MoAg [P-6m2] (on the lattice of CoAg) was studied in LDA (VWN), where its density of states N(E) averaged over approximately EF ± 0.2 eV equals 0.655 states/eV per atom and its ⟨vF⟩ equals 6.279 10⁵ m/s. Within r2SCAN, simple cubic Bi [Pm3̄m] is found to have a lattice constant a of 3.256 Å, a ρ_calc of 10.05 g/cc and an average nearest-neighbor distance of 3.256 Å. Experimentally, Bi (A7, R-3m) has a density of 9.8 g/cm³ (293 K).